## stannite-type MnCu2GeTe4
r2SCAN results
magnetic moment per atom: 0.00 μB/atom

## NbTa4Ge3 in I4/mcm, tetragonal
r2SCAN results
heat of formation: -0.42 eV/atom

## CoFeSi in Pnma, orthorhombic, (100) surface plane
r2SCAN results
work function: 4.41 eV

## MgBeSe2 in I-42d, N on Se's site
r²SCAN, against HSE06's band edges results
acceptor energy level E_A measured from the top of the valence band: 0.76 eV
depth of the deepest CTL from the closest band edge: 0.76 eV

## VSr2Cl6 in P321, trigonal, (10-10) surface plane
r2SCAN results
surface formation energy: 0.36 J/m2

## GeS in Cmcm, orthorhombic
r²SCAN+D4 results
shear modulus μ: 19 GPa
E-modulus: 46 GPa

## Pd3Sr2As3 in Immm, orthorhombic, (017) surface plane
r2SCAN results
surface formation energy: 0.83 J/m2

## ZnNi3 in P6_3/mmc, hexagonal
r2SCAN results
cell volume per atom: 11.0 Å³ per atom

## Ni7CrO16 in P-3m1
r²SCAN+U+rVV10 results
density ρ: 5.11 g cm⁻³
energy relative to competing phases: 203 meV/atom

## spinel MgLu2Se4
r2SCAN results
minimum site-exchange energy of two unlike atoms: 1.14 eV

## Pd2BaAs2 in I4/mmm, tetragonal, (118) surface plane
r2SCAN results
surface formation energy: 0.79 J/m2

## PdMgLaSi2 in I-4m2, tetragonal
r²SCAN+rVV10 results
elongation of the equilibrium morphology: 1
degree of flatness of the equilibrium particle shape: 1.019
fraction of the Wulff shape covered by the predominant {hkl} family: 30 %
Wulff-shape surface energy Σγ_hkl A_hkl/ΣA_hkl: 1.45 J/m2
formation energy E_f of 5 nm NPs: -0.585 eV/atom
Wadell sphericity of the Wulff polyhedron: 0.96

## TiBi2O5 in Cmc2_1, orthorhombic, (010) surface plane
r2SCAN results
surface formation energy: 0.67 J/m2

## Hf2ZnN in Cmcm
r2SCAN results
density ρ: 12.11 g cm⁻³
energy relative to competing phases: 41 meV/atom
cohesive energy (E_coh): 5.84 eV/atom
density of states at the Fermi level: 0.39 per eV per atom

## RaCa6O(PO4)4 in R-3m
r2SCAN results
calculated smallest direct band-gap energy E_g,dir: 5.00 eV

## Bi16WMg7Ca16 in P1, triclinic
r²SCAN+rVV10 results
largest atomic magnetic moment: 2.21 μB
magnetization: 0.00 T
ferromagnetic stabilization energy relative to the lowest competing magnetic order: -2 meV per magnetic atom